{"formula": "gaseous SiH4", "case": "name: silane", "xc": "binary-encounter-Bethe (BEB) theory on G0W0 levels//ωB97X-D3(BJ)", "remark": "not checked against measurements", "Maxwellian-averaged ionization rate coefficient at an electron temperature of 2 eV [m³/s]": 7.3e-17, "Maxwellian-averaged ionization rate coefficient at an electron temperature of 3 eV [m³/s]": 8.3e-16, "Maxwellian-averaged ionization rate coefficient at an electron temperature of 5 eV [m³/s]": 6.6e-15, "Maxwellian-averaged ionization rate coefficient at an electron temperature of 10 eV [m³/s]": 3.7e-14}
{"formula": "4H-SiC", "sg": "P63mc", "case": "As on Si's site next to N on C's site, in its lowest form at each charge", "xc": "HSE06", "remark": "the pair may not be bound; not checked against measurements", "ΔE_form at ε_vol = -1.5% (hydrostatic), q = +2, EF at VBM [meV]": -5, "ΔE_form at ε_vol = +1.5% (hydrostatic), q = +2, EF at VBM [meV]": 7, "change in defect formation energy at -2% biaxial strain in the (001) plane for charge state +2, with the Fermi level at the VBM [meV]": 157, "change in defect formation energy at +2% biaxial strain in the (001) plane for charge state +2, with the Fermi level at the VBM [meV]": 183, "formation enthalpy change of the defect in charge state +2 with uniaxial loading along [100] to -1% strain, preferred orientation, Fermi energy at the valence-band edge [meV]": 132, "formation enthalpy change of the defect in charge state +2 with uniaxial loading along [100] to +1% strain, preferred orientation, Fermi energy at the valence-band edge [meV]": 71}
{"formula": "gaseous Ga(iPr)2", "case": "name: diisopropylgallium", "xc": "binary-encounter-Bethe (BEB) theory on G0W0 levels//ωB97X-D3(BJ)", "remark": "not checked against measurements", "total electron-impact ionization cross section at 8 eV [Å²]": 0.223, "total electron-impact ionization cross section at 10 eV [Å²]": 0.816, "total electron-impact ionization cross section at 12 eV [Å²]": 1.49, "total electron-impact ionization cross section at 15 eV [Å²]": 3.86, "total electron-impact ionization cross section at 20 eV [Å²]": 8.88, "total electron-impact ionization cross section at 30 eV [Å²]": 15.8}
{"formula": "oxidation of the Ge–H bond in the SiGe cluster model Ge(SiH3)2(OH)–H by H2O2 in aqueous solution", "case": "3 additional explicit water molecules, 1 M etchant, stepwise oxidation", "xc": "r2SCAN-D4/SMD//B3LYP-D4", "remark": "this method missed its lab check", "Gibbs free energy of the reactant complex relative to the separated reactants at 25 °C [kJ mol⁻¹]": 15.1, "relative Gibbs free energy of TS1 (Ge-O bond forming and 3 H transfers, 25 °C, separated reactants set to zero) [kJ mol⁻¹]": 85.5, "ΔG(INT) vs. separated reactants (adduct, 25 °C) [kJ mol⁻¹]": 75.0, "Gibbs free energy change from the free reactants to the second transition state (H–O bond forms as the Ge–H and O–O bonds break) at 25 °C [kJ mol⁻¹]": 114.2, "product-complex free energy at 25 °C, referenced to the free reactants [kJ mol⁻¹]": -365.4}
{"formula": "the reaction SiHBr2* → SiBr2* + H* on Si-terminated hexagonal MoSi2(10-11)", "xc": "harmonic transition-state theory on RPBE//rev-vdW-DF2", "remark": "no saddle, as the path falls straight to the products", "log10 of the backward rate constant in site⁻¹ s⁻¹ at 300 °C and unit coverages": 7.4}
{"formula": "tungsten carbide", "sg": "No. 187", "case": "structure type WC, [0001] tensile test at a constant 8 GPa confining pressure, otherwise relaxed, stress and strain zeroed after hydrostatic loading", "xc": "r2SCAN", "remark": "past the first instability in r2SCAN", "smallest Christoffel matrix eigenvalue ρv² over all directions at 15% tensile strain [GPa]": 138.3, "smallest Christoffel matrix eigenvalue ρv² over all directions at 22.5% tensile strain [GPa]": 57.2}
{"formula": "amorphous indium gallium oxide with an atomic In:Ga ratio of 1:2", "case": "Ga atom (neighbours O at 1.82, 1.95, 2.05 and 2.18 Å; H at 1.54 Å; nearest metal Ga at 2.74 Å; 1.54 Å from the defect) at an O vacancy holding one H (charge -1; as H on metal; the missing O was bonded to 1 In and 2 Ga; nearest metals Ga at 1.5 Å, In at 1.6 Å, Ga at 2.3 Å, Ga at 3.3 Å and In at 3.4 Å)", "xc": "HSE06 ΔSCF on r2SCAN geometries", "remark": "not checked against measurements; a learned potential made the glass; metals trap two of the electrons, and in HSE06 such forms are almost never as stable as charge +1; without the cell's charged background, about 0.2 eV higher per unit of positive charge", "ΔBE(Ga 2p) relative to the Ga mean in the defect-free film [eV]": 0.08}
{"formula": "missing O atom with 2 F atoms added, near the boundary of amorphous HfO2 on amorphous SiO2", "case": "at a depth of 1.5 Å in amorphous SiO2 from interface 1", "xc": "r2SCAN", "remark": "one site in one model; not checked against measurements", "total binding energy with respect to 2 isolated F atoms (positive = stable), with the charge state held at 0 [eV]": 11.63, "passivation energy gain relative to 2 free F atoms (positive = bound), for the Fermi level at EV in a-HfO2 [eV]": 6.35, "EB (positive = exothermic binding) from 2 atomic F, midgap EF in a-HfO2 [eV]": 10.79, "passivation energy gain relative to 2 free F atoms (positive = bound), for the Fermi level at EC in a-HfO2 [eV]": 11.63}
{"formula": "SiH3CH3* → SiH2CH3* + H* on Si-terminated C54-TiSi2(111) (8.8 preadsorbed Si/nm²)", "case": "surface cell area 1.36 nm²", "xc": "r2SCAN+rVV10//rev-vdW-DF2", "remark": "the same calculation in rev-vdW-DF2 missed its lab check on clean surfaces' barriers; it binds differently on the clean surface; the clean surface's value is doubtful", "ETS(covered) − ETS(clean), both relative to the gas phase [eV]": 0.99}
{"formula": "amorphous indium gallium oxide with an atomic In:Ga ratio of 1:5", "case": "O atom (bonded to 3 Ga; 3.21 Å from the defect) at an O vacancy (charge 0; the missing O was bonded to 3 Ga; nearest metals Ga at 1.4 Å, Ga at 1.8 Å, Ga at 2.2 Å, Ga at 3.4 Å and Ga at 3.4 Å)", "xc": "LAK on r2SCAN geometries", "remark": "such values missed their lab check; a learned potential made the glass", "electric quadrupole coupling constant C_Q of the O-17 nucleus [MHz]": 4.95}
{"formula": "gallium nitride", "case": "substitutional Li impurity at the Ga site neighboring a substitutional Ge impurity at the Ga site, lowest-energy configuration for each charge state", "xc": "DD-r2SCAN", "remark": "not checked against measurements", "relaxation volume ΔV_rel of the 0 charge state [Å³]": 1.0, "formation energy sensitivity to equibiaxial tensile strain in the (001) plane for the defect with charge 0, ∂E_form/∂ε [meV/%]": -50, "strain sensitivity of the defect formation energy under [100] uniaxial tensile stress, signed minimum over orientations (q = 0) [meV/%]": -19, "strain derivative of the defect formation energy for uniaxial stress along [100] (tensile strain positive), charge state 0, maximum over defect orientations [meV/%]": -16}
{"formula": "SiH2I2* → SiH2I* + I* on CoSi2(111), Si-terminated, 3.4 acac nm⁻² precoverage", "case": "1.49 nm² cell, acac: acetylacetonate", "xc": "r2SCAN+rVV10//rev-vdW-DF2", "remark": "the same calculation in rev-vdW-DF2 missed its lab check on clean surfaces' barriers; the layer has a lower arrangement that the search missed; the surface itself rearranges; counts from the reactant's rearranged layer; the top may be too high, as its layer is in a higher form than the reactant's; the barrier may be too low, as DFT didn't follow the whole path; a lower path may have been missed", "transition-state energy referenced to the vapor-phase reactant [eV]": 0.91}